First-principles data

Formula & Symmetry & Functional & Formation energy [eV/atom] \\
\hline
PtCu₂ & P3̄m1 & DFT (PBEsol) & -0.10 \\